Simulation summary

With r²SCAN+rVV10, we obtain for Al₂B₂N₃Sb in Amm2, orthorhombic (at p = 6 GPa) a mean density of states in a window of roughly ±0.2 eV centred on EF of 0.151 states/eV per atom. With PBE0, we obtain for Ga₂ScBP₄ in Pm, monoclinic a computed energy band gap of 2.17 eV. Calculations on CaSrF₄ in R-3m, rhombohedral ((0001) in-plane biaxial strain of +3%, no out-of-plane cell relaxation) with PBEsol yield a mean nearest-neighbour distance of 2.410 angstrom, a minimum distance from Ca to its nearest neighbors of 2.345 angstrom and a distance from Ca to its farthest first-shell neighbor of 2.462 angstrom. Calculations on MoNb₃Se₆Te₂ in Pm, monoclinic with LDA (remark: doubtful) yield a mean density of states in a window of roughly ±0.4 eV centred on EF of 0.624 states/eV per atom. Calculations on Cd₄S₃Se in P3m1, trigonal with LDA yield a mean atomic volume of 25.2 Å^3/atom. Calculations on InLiK₂Cl₆ in P4/mmm, tetragonal with PBEsol yield an electron effective mass m* of 0.59 m_0. With rev-vdW-DF2, we obtain for SbBN2 in P-6m2 a density of 4.502 g/cm3, a mean nearest-neighbour distance of 1.871 angstrom, an a of 3.054 angstrom, a c-axis lattice parameter of 22.00 angstrom and a Sb-site bond length averaged over the 3 nearest neighbours of 1.978 angstrom. Calculations on NbPtSe2Te2 in P2/m (at 2 GPa) with r²SCAN+rVV10 yield a mean density of states in a window of roughly ±0.2 eV centred on EF of 0.692 states/eV per atom.